Q: What does DFT (r2SCAN) give for Ti₂In₃S₈ in Imm2?
A: The G is 27 GPa and the Young modulus is 69 GPa.

Q: What does DFT (r2SCAN) give for Re₃Mo₁₃Ti₄S₃₂ in R3m?
A: The maximum atomic magnetic moment μ_max is 0.71 μB, the magnetisation μ0M is 0.04 T and the magnetic energy difference ΔE = E_other − EFM (lowest-energy other order) is 1 meV per magnetic atom.